Simulation summary

| Formula | Symmetry | Case | Method | Remark | Result |
|---|---|---|---|---|---|
| Ba3CdSn2O8 | Pm | - | r2SCAN meta-GGA | - | total (electronic + ionic) dielectric constant 14.5 |
| Ba4Se3Te | I4/mmm | - | PET-MAD-S 1.6+D3(BJ) (machine-learned potential) | - | cell volume per atom 37.6 A^3/atom |
| SrPt2Cd3 | P6/mmm | - | DFT (PBEsol) | without LO-TO splitting | highest optical phonon frequency at Γ 207 cm⁻¹ |
| CsLiCdSe2 | I-4m2 | - | MN15-L | - | harmonic average of the effective mass of holes over crystal directions 0.764 mₑ |
| Mg2SeTe | P4/mmm | - | WC | - | cell volume per atom 23.7 A^3/atom |
| In2GeBi2 | C2/m | on the lattice of In2SnBi2 | DFT (PBEsol) | without LO-TO splitting | highest optical phonon frequency at Γ 111 cm⁻¹ |
| SrLaSi4 | I-4m2 | - | rMS-RPBEl | - | cell volume per atom 22.5 A^3/atom |
| Sc2GeSe4 | R-3m | - | r²SCAN+D3(BJ) | - | a-axis lattice constant 3.699 Å; cell length c 45.26 Å; D_calc 4.445 g cm⁻³; mean distance to the closest neighbouring atom 2.566 Å |
| InAlPAs | Pmm2 | -3.6% biaxial strain in the (010) plane, other dimensions held | r²SCANh | - | theoretical direct band gap 2.001 eV |
| LuO2 | C2/m | - | PET-OMAD-S (machine-learned potential) | - | cell volume per atom 12.3 A^3/atom |
| BaSr3Co2Pd2N2 | Fmmm | - | r2SCAN meta-GGA | without LO-TO splitting | highest optical phonon frequency at Γ 838 cm⁻¹ |
| NaGaSTe | Cc | - | HSE06 hybrid DFT | - | bulk modulus B_0 29 GPa |